Calculated properties

- ZnGaAlO4 in Imma: r2SCAN density 5.44 g/cm³, energy above competing phases 8 meV/atom, cohesive energy 5.20 eV/atom
- SrSi$_9$ in #166: r2SCAN energy above competing phases 19 meV/atom, states at Fermi level 0.05 per eV per atom
- Ag$_2$GaAlO$_4$ in #7: r2SCAN formation energy -1.7 eV per atom
- Sb4Se5S in Pmn21: r2SCAN+rVV10 magnetic moment 0.0 μB per atom